Computed values

Crystal	Case	Theory	Remark	Quadrupole coupling C_Q of ¹⁷O [MHz]	Field-gradient asymmetry η
low-density non-crystalline InGaZnO4 (mass density 4.75 g/cm³)	O atom (bonded to 1 In and 2 Ga; 3.08 Å from the defect) at an O vacancy (charge 0; the missing O was bonded to 1 In, 1 Ga and 1 Zn; nearest metals In at 1.7 Å, Ga at 1.7 Å, Zn at 2.4 Å, Ga at 3.0 Å and Zn at 3.7 Å)	r2SCAN	such values missed their lab check; a learned potential made the glass	4.67	0.54